A 2D sheet of tungsten(IV) sulfide (lattice fixed to that of WSe₂) was studied in optB88-vdW, where its conduction band minimum below the vacuum level equals 4.85 eV.
Within PBEsol, a 2D sheet of cadmium dichloride is found to have a conduction band minimum below the vacuum level of 3.93 eV.
Within PBE, a 2D sheet of nickelous chloride (in-plane strain: +1.2%, biaxial) is found to have a conduction band minimum below the vacuum level of 5.55 eV.
Within r²SCAN, a 2D sheet of Pb₂SSe (uniaxial strain of +1% in the sheet plane, transverse to the shortest primitive vector) (remark: doubtful) is found to have a conduction band minimum below the vacuum level of 2.72 eV.
Within PBEsol, a sheet of WMoO6 (remark: doubtful) is found to have a conduction band minimum below the vacuum level of 8.01 eV.
Within SCAN, a 2D sheet of GeBi₂SeTe₃ (remark: doubtful) is found to have a conduction band minimum below the vacuum level of 5.32 eV.
Within PBE, a 2D sheet of ZrTiSn₂S₈ is found to have a conduction band minimum below the vacuum level of 6.30 eV.
A 2D sheet of NiO₈F₂ was studied in PBE, where its conduction band minimum below the vacuum level equals 7.00 eV.
A sheet of Hf3ZrSe7Te (+1.2% biaxial strain in its plane) was studied in PBE, where its conduction band minimum below the vacuum level equals 4.97 eV.
Within PBE0@PBE, a 2D sheet of GeBiSbTe₄ (in-plane strain: +3%, biaxial) (remark: doubtful) is found to have a conduction band minimum below the vacuum level of 4.28 eV.
Within PBEsol, a 2D sheet of WSeTe (remark: doubtful) is found to have a conduction band minimum below the vacuum level of 3.20 eV.
A 2D sheet of Sb₂Ge₂S₅ was studied in vdW-DF, where its conduction band minimum below the vacuum level equals 4.94 eV.